Simulation summary

HSE06 on r2SCAN geometries run on amorphous In-Ga-Zn-O (In:Ga:Zn = 2:3:1), Zn atom (bonded to 4 O at 1.91 to 2.11 Å), defect-free, quenched sample 2 (remark: such values missed their lab check; a learned potential made the glass) finished: C_Q(⁶⁷Zn) = 15.7 MHz
transition-state theory on r2SCAN+rVV10 run on amorphous TiO2 with 4.1 OH/nm², reaction [C5H13O2Si]* + Ru(tmm)(CO)3 → [C5H13O2Si]Ru(tmm)(CO)2* + CO (Ru(tmm)(CO)3 = tricarbonyl(trimethylenemethane)ruthenium) at a full inhibitor layer of trimethoxy(propyl)silane (bound by Si(nPr)(OMe)3 + H* → SiC5H13O2* + CH4O; 2.0 per nm²), 1.46 nm² cell, gas at 10 Pa (remark: not checked against measurements; an unconfirmed saddle; one patch of a glass that a learned potential made; with estimated vibrations) finished: Arrhenius Ea of the reaction from the adsorbed state at 250 °C = 1.67 eV, log10 of the first-order pre-exponential factor for reaction of the adsorbed species in s⁻¹ at 250 °C = 12.7, lg(k/s⁻¹) for the reaction starting from the adsorbed state, 250 °C = -3.4, log10 of the rate constant of the reverse reaction in s⁻¹ at 250 °C = 9.6, log10 of the reactive sticking probability at 250 °C = -15.7
r2SCAN+SOC run on CoNbSi (space group Pnma, #62), r2SCAN structure, axes b < a < c finished: G/A (ballistic) across (001) = 0.155 ×10¹⁵ S/m², G/A (ballistic) across (100) = 0.134 ×10¹⁵ S/m², G/A (ballistic) across (010) = 0.190 ×10¹⁵ S/m², G/A (ballistic) across (110) = 0.174 ×10¹⁵ S/m², G/A (ballistic) across (101) = 0.146 ×10¹⁵ S/m², G/A (ballistic) across (011) = 0.185 ×10¹⁵ S/m²
r2SCAN-D4/SMD//B3LYP-D4 run on the aqueous cleavage of the Zn-O bond of Zn(OH)(H2O)2-OIn(OH)2(H2O) (a cluster model of an oxide of In, Ga, Zn or Sn, such as IGZO or ITO) by OH⁻, 3 further explicit waters, etchant at 1 mol/L, hydrolysis (remark: this method missed its lab check; the change with temperature is unreliable; the metal has fewer neighbors than in many solids, so may react far more easily than its film; the metal may hold too few waters; ωB97M-V's barriers on metals are below measured ones; forms with a further bridge, which can be much lower, were left out) finished: log10 of the per-bond transition state theory rate in s⁻¹ at 80 °C in 1 M etchant = 5.3
DFT-r2SCAN run on monoclinic O2Zr (space group P21/c, #14), defect pair of an oxygen self-interstitial and a hafnium-on-zirconium substitution, charge +2, C1 symmetry, local vibrational mode: the only one (remark: may lie within the host's longitudinal optical band) finished: mode kinetic energy fraction on the defect O = 0.50, modal KE fraction (O neighbor, 1.46 Å from defect O) = 0.30, modal KE fraction (O neighbor, 1.50 Å from defect O) = 0.16
r2SCAN + harmonic transition-state theory run on near-interface C dangling bond with three Si neighbours in SiO2 on the polar 4H-SiC surfaces, 0.8 Å into the 4H-SiC from interface 2, the C face, (000-1), of 4H-SiC against SiO2, total charge +1, reaction: C-H → bare C + H in a nearby bond (remark: one path at one site in one model; the bonds that change differ from those named; only H's modes are counted; no tunnelling; the same calculation in HSE06 missed its lab check) finished: kH/kD for the reverse reaction at 125 °C = 3.3, kH/kD for the reverse reaction at 400 °C = 2.1
r2SCAN+rVV10 run on pseudomorphic Mg on bare ZrN(100) (remark: this method missed its lab check on wetting) finished: layer 1 addition energy per atom, relative to the equilibrium bulk metal (negative: wets) = -0.13 eV, formation energy per atom of monolayer 2 relative to the unstrained bulk metal = 0.02 eV, formation energy per atom of monolayer 3 relative to the unstrained bulk metal = 0.02 eV, areal energy cost of depositing the first monolayer from the bulk metal (negative if favorable) = -0.19 J/m², average energy per atom to desorb the whole first monolayer as free atoms = 1.94 eV
DFT (LDA) run on zinc- and niobium-codoped wurtzite GaN, with 8.33% and 4.17% of cation sites occupied, respectively, stress-free, one quasi-random Ga42Zn4Nb2N48 cell, uniform polarization reversal through the layered hexagonal structure (remark: the same calculation in r2SCAN+rVV10 missed its lab check; real films switch at far lower fields) finished: ideal coercive field from the steepest point of the switching energy profile, forward = 33.4 MV/cm, intrinsic coercive field from the maximum slope of the switching path, backward = 34.3 MV/cm